r²SCAN on HSE06 geometries gives the complex formed by a substitutional Sn atom and a F interstitial in Si (silicon) (charge 0, spin 1/2, about Cs symmetry, nucleus: Si with 4 Si at 2.33 to 2.36 Å, 5.42 Å from the atom with the most spin, mean of 2 alike) (remark: this charge is never the stable one; probably depends on the cell's size; the isotropic part lacks core polarization) a ²⁹Si isotropic hyperfine coupling constant of -36.8 MHz and an anisotropic HF interaction constant b for ²⁹Si (defined by A∥ = a + 2b) of -1.73 MHz.